Simulation summary

Crystal; Space group; Case; Method; Remark; Result; expt.
Fe3CoNi2; P3m1; -; WC; -; "electronic density of states near the Fermi level (within about 0.2 eV) 1.361 states/eV per atom; spin polarization near the Fermi level 6.76 %; maximum local spin moment 2.136 Bohr magnetons"; -
Si7C; P3m1; same cell size and shape as Ge7C; GGA-PBEsol; -; electronic density of states near the Fermi level (within about 0.2 eV) 0.080 states/eV per atom; -
WC-type niobium nitride; -; +1% [0001] uniaxial strain, lateral dimensions fixed; LDA; -; "electronic density of states near the Fermi level (within about 0.2 eV) 0.117 states/eV per atom; E_strain 2.685 meV per atom; tension-positive uniaxial stress 8.171 GPa"; -
β′-AgZn; -; +2.25% uniaxial strain parallel to [110]; r²SCAN+D3(BJ); -; "electronic density of states near the Fermi level (within about 0.2 eV) 0.233 states/eV per atom; average v_F 14.81 10⁵ m/s"; -
Ag2ClI; Amm2; -; vdW-DF-cx; doubtful; electronic density of states near the Fermi level (within about 0.2 eV) 0.033 states/eV per atom; -
zirconium nitride; P6_3/mmc; -; AM05; -; electronic density of states near the Fermi level (within about 0.2 eV) 0.260 states/eV per atom; -
B2 rhodium aluminide; -; -; AM05; -; "electronic density of states near the Fermi level (within about 0.2 eV) 0.265 states/eV per atom; average v_F 5.718 10⁵ m/s"; -
SrPbRu2O6; I-42m; -; r²SCAN+rVV10; -; "electronic density of states near the Fermi level (within about 0.2 eV) 0.295 states/eV per atom; spin polarization near the Fermi level -72.81 %; maximum local spin moment 1.404 Bohr magnetons"; -
VWN2; R-3m; on the lattice of ZrWN2; AM05; -; "electronic density of states near the Fermi level (within about 0.2 eV) 0.968 states/eV per atom; average v_F 3.187 10⁵ m/s; spin polarization near the Fermi level 47.09 %; maximum local spin moment 1.517 Bohr magnetons"; -
SnSi4C3Ge2; R3m; -; LDA; -; electronic density of states near the Fermi level (within about 0.2 eV) 0.128 states/eV per atom; -
PdNiSi; P-62m; -; LAK; -; electronic density of states near the Fermi level (within about 0.2 eV) 0.227 states/eV per atom; -
Nb2Se3S; -; 2D sheet; r²SCAN; -; electronic density of states near the Fermi level (within about 0.2 eV) 0.734 states/eV per atom; -
GaNbTe2Se2; -; 2D sheet; GGA-PBE; -; electronic density of states near the Fermi level (within about 0.2 eV) 0.481 states/eV per atom; -
Sn2STe; P4/mmm; on the lattice of Ge2STe; optB88-vdW; -; electronic density of states near the Fermi level (within about 0.2 eV) 0.098 states/eV per atom; -
TiTaCoAl; Pmmm; +1.12% shear strain between [001] and [100]; PW91; -; "electronic density of states near the Fermi level (within about 0.2 eV) 1.042 states/eV per atom; average v_F 3.396 10⁵ m/s; E_strain 0.337 meV per atom; shear component of the stress tensor 0.638 GPa"; -
PtMn; P4/mmm; at 10 GPa, started as P4/mmm; LAK; -; "electronic density of states near the Fermi level (within about 0.2 eV) 0.301 states/eV per atom; average v_F 8.511 10⁵ m/s; spin polarization near the Fermi level -26.76 %; maximum local spin moment 4.022 Bohr magnetons"; PtMn (P4/mmm) at ambient pressure: ordered moment = 4.3 μB (for Mn, neutron diffraction)
BaAl2; Fd-3m; -; PW91; -; electronic density of states near the Fermi level (within about 0.2 eV) 0.548 states/eV per atom; -
KVOS; Pmm2; -; r²SCAN; -; "electronic density of states near the Fermi level (within about 0.2 eV) 0.262 states/eV per atom; average v_F 3.048 10⁵ m/s; spin polarization near the Fermi level 100 %; maximum local spin moment 1.880 Bohr magnetons"; -
Ti2IrPtSi4; Pm; +3% biaxial strain in the (100) plane, other dimensions held; LDA; -; "electronic density of states near the Fermi level (within about 0.2 eV) 0.487 states/eV per atom; E_strain 30.40 meV per atom; half-trace of the in-plane stress tensor (compression negative) 10.99 GPa"; -
VZrS2Te2; P-6m2; -; rVV10; -; "electronic density of states near the Fermi level (within about 0.2 eV) 0.898 states/eV per atom; spin polarization near the Fermi level -30.62 %; maximum local spin moment 0.691 Bohr magnetons"; -
YCo2Si2; I4/mmm; -; GGA-PBE; -; electronic density of states near the Fermi level (within about 0.2 eV) 0.582 states/eV per atom; -
CsCl-type CuPd; -; under biaxial strain of +1% in the (001) plane; GGA-PBEsol; doubtful; electronic density of states near the Fermi level (within about 0.2 eV) 0.713 states/eV per atom; -
Ni3Cu3Sn2; Pmm2; -1.2% biaxial strain in the (001) plane; LDA; -; "electronic density of states near the Fermi level (within about 0.2 eV) 0.492 states/eV per atom; E_strain 2.526 meV per atom; half-trace of the in-plane stress tensor (compression negative) -2.693 GPa"; -
ZrNbSi4; Amm2; -; GGA-PBEsol; -; electronic density of states near the Fermi level (within about 0.2 eV) 0.446 states/eV per atom; -